First-principles data

AgNCO in Cmcm, (010) plane strained biaxially by +1.6% by MACE-MPA-0+D3(BJ) (machine-learned potential) -> average volume per atom 15.8 Å3/atom